With DFT-r2SCAN, we obtain for In replacing Si (InSi) in nickel monosilicide (Pmmn) (1-in-16 replacement) an average DOS within approximately ±0.4 eV of the Fermi level of 0.247 states/eV per atom.
With DFT-r2SCAN, we obtain for the (110) facet of pyrite-type rhodium dioxide (film thickness 6.8 Å) an average DOS within approximately ±0.2 eV of the Fermi level of 0.657 states/eV per atom.
With DFT-r2SCAN, we obtain for Ni replacing Pd (NiPd) (13-fold site) in BiPd2 (P-62m) (1-in-18 replacement) a substitutional energy of 1.09 eV.
With r2SCAN-L, we obtain for a neutral interstitial O atom (O_i) in potassium chromium disulfide (R3m) (simulation box of 28 atoms) a net spin magnetization integrated over the cell of 21 μ_B and a max. atomic spin moment m_s of 2.972 μ_B.